Calculated properties

| Crystal | Case | Theory | Remark | Result |
|---|---|---|---|---|
| hydrogenated amorphous silicon carbonitride (SiCN:H) with 21% H (modelled as Si46N32C26H28) | one triplet O2 molecule | r2SCAN+rVV10 | not checked against measurements; the glass is a bond-switching model; the search can miss sites where the gas takes an electron or reacts; for the intact gas, which may also react with the glass; may be too low, as a cell with no path isn't counted; in some cells another electronic state may be lower | median permeation activation energy EP (3 cells, maximum along the most favorable pathway through the glass, measured from the free gas) 1.14 eV; E_top − E_gas for permeation, ZPE included (highest point of the easiest path through the glass above the free-gas level, 3-cell median) 1.18 eV; median migration energy Em of 3 model cells (deepest site to the peak of the lowest-barrier path across the glass) 1.47 eV; diffusion activation barrier ED with zero-point vibrational energy (deepest well to the highest point on the easiest path through the amorphous matrix, median for 3 cells) 1.50 eV |
| normal-density amorphous SiO₂ generated by bond switching | one Kr atom, at one supercell's bottleneck, ringed by 7 Si and 7 O atoms and centred 2.22 Å from the nearest atom of the empty host, with a closest Kr–O contact of 2.69 Å | r2SCAN+rVV10 | this method missed its lab check on average over such films; the glass is a bond-switching model | activation energy of permeability (peak of the lowest-barrier path across the glass, gas-phase reference) 2.00 eV; ETS − E_min for diffusion (TS: highest point of the easiest path through the glass, min: lowest-energy site) 2.32 eV; ΔE_ZPE for the barrier to permeation 0.02 eV |
| porous OSG (SiCOH) with CH3/Si = 2/3 (Si₂₇C₁₈O₄₅H₅₄ cell) | one Xe atom, diffusion bottleneck in a single cell, its center 2.39 Å from the closest atom of the guest-free glass, closest contact d(Xe–H) = 3.01 Å | rev-vdW-DF2 on r2SCAN+rVV10 geometries | not checked against measurements; the glass is a bond-switching model; the gas only turns or shifts at the saddle; one of the path's saddles is unconfirmed, so the barrier may be too low; the top is approximate, as no saddle converged | activation energy of permeability (peak of the lowest-barrier path across the glass, gas-phase reference) -0.01 eV; ETS − E_min for diffusion (TS: highest point of the easiest path through the glass, min: lowest-energy site) 0.25 eV |
| SiO₂ (amorphous, Si:OH = 6:1, model formula Si₃₆O₇₅H₆) | one HCl molecule | rev-vdW-DF2 on r2SCAN+rVV10 geometries | not checked against measurements; the glass is a bond-switching model; in some cells the top is approximate, as no saddle converged, or a lower path may be missing | median permeation activation energy EP (5 cells, maximum along the most favorable pathway through the glass, measured from the free gas) 0.74 eV; median migration energy Em of 5 model cells (deepest site to the peak of the lowest-barrier path across the glass) 1.09 eV |